Computed values

GGA-PBE run on Nb7Rh (space group I4/mcm) finished: enthalpy of formation = 0.01 eV atom⁻¹
GGA-PBE run on KCrF₃ (potassium chromium trifluoride) (space group C2/m) finished: enthalpy of formation = -2.48 eV atom⁻¹